Simulation summary

Task: estimate the r2SCAN meta-GGA result for beta-mercury tetraborate.
Answer: slope of ω(P) for the highest-energy phonon 4.2 cm-1/GPa, Grüneisen constant of the highest-frequency vibration 0.47, minimum of −∂ln ωi/∂ln V over modes with ωi ≥ 50 cm-1 0.06 and modulus of volume elasticity 143 GPa

Q: What does r2SCAN with spin–orbit coupling give for holes in chalcopyrite silver indium sulfide (remark: The undoped crystal's own electrons and holes change the coefficient by 10 μV/K or more up to 10¹⁸ per cm³ at 900 K, and the second set's often at heavier doping and lower temperature too. Those values hang on the gap, and on giving electrons and holes the same relaxation time. r2SCAN usually makes a gap too narrow. HSE06 gives these bands a gap of 1.48 eV)?
A: The maximum S²σ/τ at room temperature is 10 ×10¹⁰ W/(m K² s), the maximum S²σ/τ at 600 K is 31 ×10¹⁰ W/(m K² s) and the maximum S²σ/τ at 900 K is 48 ×10¹⁰ W/(m K² s).

Task: estimate the r2SCAN and r2SCAN+rVV10 result for GaSe₂ (P1̄).
Answer: ε∞ 6.82, ε_ion 2.94, index of refraction 2.61, double refraction 0.381, electronic zero-frequency reflectivity R(0) 0.199 and clamped-ion polarisability 12.1 Å³ per formula unit

Task: estimate the r2SCAN+rVV10 result for LiAsF₆·3H₂O (P6₃mc).
Answer: calculated Eg (nonpolar reference) 0.58 eV